Calculated properties

α-cristobalite SiO₂(101) slab bearing 4.9 single silanols (≡Si-OH) per square nanometer of surface, band of the O-H stretch of hydrogen-bonded OH bonded to Si (one mode per cell) at the reacting site after the step O-HfCl3* + MeOH → O-HfCl2(OMe)* + HCl (earlier: HfCl4 binds at O-H and loses Cl as HCl), 1.6 nm² supercell by DFT (PBEsol) (remark: such values missed their lab check in r2SCAN+rVV10; the product may have lower forms) => harmonic vibrational frequency 3159 cm⁻¹
bilayer of a-ZrO₂ on top of a-Al₂O₃, O atom (bonded to 1 Al at 1.82 Å and 2 Zr at 2.09 to 2.11 Å; 0.2 Å from the defect's centre; at the interface) at an O vacancy (charge +1; spin moment 1 μB; 0.1 Å into the amorphous Al2O3 from the interface) in a stack by r2SCAN ΔSCF on HSE06 geometries (remark: atoms' shifts narrowly missed their lab check; one small model of the interface; the mean of any spin-split line; atoms move off their sites; the defect has rebonded away from its first site) => O 1s binding energy shift relative to the average inside the defect-free amorphous ZrO₂ 0.76 eV
Si–Si bond breaking between SiH₂ and SiH₂ in the SiH₂(SiH₂)₅ ring by F⁻ in aqueous medium, a molecular model of amorphous silicon, extra explicit waters: 3, etchant: 1 M, mechanism: associative by LC-ωPBE-D3(BJ)/SMD//B3LYP-D4 (remark: this method missed its lab check; no saddle was found, so a constrained structure stands in for it) => free energy of the Si–Si cleavage transition state TS2 at 25 °C relative to the reactants at infinite separation 116.0 kJ mol⁻¹, ΔG(isolated reactants → TS3) at 25 °C with the Si-O bond forming in TS3 113.0 kJ mol⁻¹
α-Al₂O₃ (0001) (hydroxylated, bridging OH: 15.3 nm⁻²), O atom (in C6H14O3V; bonded to V; accepting an H bond from O) of the adsorbed product of the step O-H* + VO(OiPr)3 → O-VO(OiPr)2* + iPrOH, adsorption density 0.73 nm⁻² by r2SCAN ΔSCF on r2SCAN+rVV10 geometries (remark: its lab check passed, but had no case like this; the product may have lower forms; less sure, as electrons probably drifted into a level that the hole pulls down) => BE(O 1s) relative to E_vac of the surface prior to adsorption (single-line experimental calibration) 535.23 eV, O 1s chemical shift referenced to the substrate's own O 1s line 0.99 eV, O 1s XPS shift due to final-state effects, measured from the substrate's own peak -1.01 eV
transition state of the gas-phase ligand exchange Mo((CH3)3CN)2Cl2 + AlH3 → MoH((CH3)3CN)2Cl + AlH2Cl, elementary reaction 2 of 2 in the spin-singlet route by ωB97X-D3(BJ) => magnitude of the imaginary vibrational frequency 171 cm⁻¹, d(Mo–Al) of the additional bond between the reactants 2.80 Å, Mayer bond order of the additional Mo–Al bond between the two reactants 0.28, d(N–Al) of the additional bond between the reactants 2.53 Å, Mayer bond order of the additional N–Al bond between the two reactants 0.21, q_Hirshfeld (first reactant fragment) 0.08 e
a Si dangling bond (backed by two O and one Si) near the interface of SiO2 on Si(111), 1.4 Å into the amorphous SiO2 from interface 1, total charge 0, reaction: Si• + HF → Si-F + H by HISS (remark: one path at one site in one model; not checked against measurements) => reaction energy referenced to isolated reactants, with the products fully separated -0.74 eV
cubic Sc₂O₃ (Ia3̄), complex formed by Zr substituting for Sc and H at an interstitial site, charge 0, C1 symmetry, local vibrational mode: the highest of 3 by DFT (r2SCAN) => fraction of the mode's kinetic energy localized on the defect's H atom 0.98, displacement angle θ relative to ⟨111⟩ (defect H) 18 deg
Si dangling bond (backed by three O) with added NH2 near the interface of SiO2 on Si0.75Ge0.25(001) strained to Si, 3.6 angstroms inside the SiO₂ (amorphous) from interface 2 by DFT (r2SCAN) (remark: one site in one model; the site was built around H, so may be tight; a lower structure may be missing; not checked against measurements) => E_B vs. free NH₂ radical, positive if bound, constant charge 0 4.94 eV, binding energy (bound if positive) w.r.t. the free NH₂ radical, p-type limit with E_F at the VBM of Si₀.₇₅Ge₀.₂₅ 4.94 eV, energy to remove the bound NH₂ as a free radical, with E_F at mid-gap of Si₀.₇₅Ge₀.₂₅ 4.94 eV, binding energy of NH₂ (positive for bound) referenced to the free NH₂ radical, E_F at the conduction-band minimum of Si₀.₇₅Ge₀.₂₅ 4.94 eV
the reaction Ru(hfac)2(CO)2* → Ru(CF3C(O)CC(CF3)O)(hfac)(CO)2* + H* on Ru(0001) precovered with 13.2 Al per nm², 1.59 nm² cell, hfac: hexafluoroacetylacetonate by harmonic transition-state theory on r2SCAN+rVV10//rev-vdW-DF2 (remark: the same calculation in rev-vdW-DF2 missed its lab check on clean surfaces' barriers; the barrier may be too high, as the path starts above the reactants' lowest state; the surface itself rearranges; the layer rearranges into a higher form than its reference, and a lower one may exist; the search may have missed a lower arrangement of the layer; may be too fast, as any rise to the separated fragments isn't counted) => log₁₀ of the surface reaction probability per collision from the gas phase at 300 °C 0.0
clean InN(0001̄) 2x2, In adatom model, reaction CH4(g) → CH3* + H* (dissociative adsorption; CH3 goes to the In adatom and H to the N rest atom) at an adatom and the nearest rest atom (bare In and bare N), surface cell area 1.30 nm² by transition-state theory on HSE06-D3(BJ)//r2SCAN+rVV10 (remark: r2SCAN+rVV10 missed its lab check on barriers; a spin crossing wasn't calculated) => decadic logarithm of the rate per available site in 1/s, from the gas phase over the barrier, at 1 Torr and 400 °C 3.4, decadic logarithm of the rate per available site in 1/s, from the gas phase over the barrier, at 1 Torr and 550 °C 3.7, decadic logarithm of the rate per available site in 1/s, from the gas phase over the barrier, at 1 Torr and 700 °C 4.0, log10 of the rate constant in s⁻¹ from the adsorbed state at 400 °C 9.8, log10 of the rate constant in s⁻¹ from the adsorbed state at 550 °C 10.4
zinc-blende ZnSe (F-43m), Ge on Zn's site, net spin 0 μB at charge +2 and 1 μB at charge +1 by DD-r2SCAN => ΔQ (+2/+1) 3.24 amu^½ Å, maximum atomic displacement between charge states +2 and +1 0.15 Å
isolated Ru adatom on 2 ML of pseudomorphic Cu on Pt(111) by DFT (PBEsol) (remark: the same calculation in r2SCAN+rVV10 missed its lab check on metal adatoms; the adatom is metastable, as it's lower once it enters or rearranges the surface; the adatom is partly embedded, or the surface buckles under it; functionals disagree on its spin; the added element's arrangement is assumed) => atomic adsorption energy with respect to the isolated atom (negative means binding) -4.987 eV
reaction Co(CO)₃(NO)* → Co(CO)₂(NO)* + CO* on the Co/Si termination of CoSi(100) precovered by I at 4.3 per nm², 1.17 nm² surface supercell by harmonic transition-state theory on optB88-vdW//rev-vdW-DF2 (remark: the same calculation in rev-vdW-DF2 missed its lab check on clean surfaces' barriers; the barrier may be far too high, as the top wasn't joined to the reactant; any barrier to entering the layer is left out; no saddle, as the path falls straight to the products; may be too fast, as any rise to the separated fragments isn't counted) => log₁₀ of the reaction probability per gas-surface collision at 300 °C, without blocking by the layer 0.0
amorphous InGaO_x (In/Ga = 1/2), O atom (bonded to 2 In and 1 Ga at 1.79 to 2.15 Å), melt-quench model no. 8, without defects by LAK on r2SCAN geometries (remark: such values missed their lab check; a learned potential made the glass) => C_Q (e²qQ/h) of ¹⁷O 4.39 MHz
a Ga vacancy near the interface of HfO2 on GaN(0001), 4.2 Å into the GaN from interface 2, the N face, (000-1), of GaN against HfO2, at a site bonded to 4 N by HISS (remark: one site in one model; the same calculation in HSE06 missed its lab check) => effective correlation energy U (negative for negative-U behavior), charge state -1 0.47 eV, effective correlation energy U (negative for negative-U behavior), charge state -2 0.44 eV
(001) facet of SnF₄, reaction Sn(HCOO)4* → Sn vacancy + Sn(HCOO)4(g) at a top Sn atom (originally bonded to 6 F), surface unit cell of 1.65 nm² by RPBE//r2SCAN+rVV10 (remark: not checked against measurements; a state may be metastable) => ΔE_des of the etch product 0.49 eV
near-interface V_C at the polar faces of 4H-SiC under nitrided SiO₂, 3.8 Å into the 4H-SiC from interface 1, the Si face, (0001), of 4H-SiC against nitrided SiO2, at a site bonded to 4 Si by hybrid DFT (HSE06) (remark: one site in one model; this method missed its lab check) => vertical charge transition level (charge +1 to 0) above the valence-band maximum of 4H-SiC 2.25 eV, relaxation energy after the vertical transition from charge +1 to 0 0.67 eV, vertical charge transition level (charge 0 to +1) above the valence-band maximum of 4H-SiC 0.85 eV, relaxation energy after the vertical transition from charge 0 to +1 0.73 eV, ΔQ (+1/0) 2.5 amu^½ Å
(001) facet of monoclinic-phase HfO₂, fluorinated to 7.6 bridging F per nm², C atom (bonded to 3 H and Si; one of 5 alike) of intact adsorbed SiMe3(NHSiMe3), adsorption density 0.95 nm⁻² by HSE06 ΔSCF on r2SCAN+rVV10 geometries (remark: not checked against measurements; one of several forms of this termination; the surface is metastable, as it has a lower form) => core-level C 1s binding-energy shift (relative to C bonded to 3 H and Si in gaseous SiMe3(NHSiMe3)) 0.13 eV
a-InGaZnO (In:Ga:Zn = 2:2:1), O atom (neighbours Ga at 1.86 Å (which has 5 O), Ga at 1.90 Å (5 O), Zn at 2.02 Å (5 O)), no defects, quench #5, broadening = 1 eV, energy calibrated to expt. ZnO peak by r2SCAN with a full core hole (remark: such values missed their lab check; a learned potential made the glass) => photon energy at which the O K-edge absorption cross section first reaches 0.25 Mb 532.29 eV, center of gravity of the O K-edge absorption from 528 to 548 eV 539.04 eV, O K-edge XANES peak energy (peak 1 of 4) 534.7 eV, photon energy of O K-edge absorption peak 2 of 4 537.6 eV, energy of the 3rd of 4 absorption maxima at the oxygen K edge 541.7 eV, 4th peak energy in O K-XANES (of 4 peaks) 546.0 eV
rock-salt PbSe (Fm3̄m), W at an interstitial site, using elemental reference phases for the atomic chemical potentials by r2SCAN+rVV10 with HSE06 band edges (remark: a lower state may be missing; not checked against measurements) => formation energy ΔE_f with the Fermi level at the center of the bandgap 3.70 eV, favored charge state for the Fermi level at the gap center 4 e
monoclinic (P21/c) Hf0.5Zr0.5O2 with Se on 3.12% of the anion sites, stress-free, one quasi-random Hf16Zr16O62Se2 cell by DFT (LDA) (remark: not checked against measurements) => ΔE relative to the polar Pca2_1 phase -58.3 meV per formula unit
amorphous GaZnO_x (Ga/Zn = 5/1), O atom (bonded to 3 Ga; 3.11 Å from the defect) at interstitial H (charge +1; as a hydroxyl; nearest metals Ga at 2.4 Å, Ga at 2.5 Å, Ga at 2.9 Å, Ga at 3.0 Å and Ga at 3.0 Å) by HSE06 on r2SCAN geometries (remark: such values missed their lab check; a learned potential made the glass) => C_Q (e²qQ/h) of ¹⁷O 4.94 MHz
wurtzite GaN, complex formed by As substituting for N and Mn substituting for Ga, charge +1, spin 3/2, about Cs symmetry, nucleus: Mn with 3 N at 1.89 to 1.90 Å and 1 As at 2.28 Å, part of the defect and with the most spin by r2SCAN on HSE06 geometries (remark: transition-metal guests' couplings missed their lab check; the orbital term is left out, and may be large) => ⁵⁵Mn isotropic hyperfine coupling constant -42.2 MHz, ⁵⁵Mn anisotropic hyperfine coupling b (A∥ = a + 2b) -7.02 MHz
a-InGaZnO (In:Ga:Zn = 2:1:3), O atom (neighbours Zn at 1.88 Å (which has 4 O), Zn at 1.91 Å (4 O), Zn at 1.93 Å (4 O); 2.98 Å from the defect) at an O vacancy (charge 0; the missing O was bonded to 2 In, 1 Ga and 1 Zn; nearest metals In at 2.3 Å, In at 2.4 Å, Zn at 2.5 Å, Ga at 3.0 Å and Zn at 3.2 Å), spectral broadening 1 eV, measured ZnO peak used as the energy calibration standard by r2SCAN with half a core hole (remark: not checked against measurements; a learned potential made the glass) => O K-edge absorption intensity at the top of peak 1 of 2 (as a cross section) 1.36 Mb, oxygen K-edge photoabsorption cross section at peak 2 of 2 0.58 Mb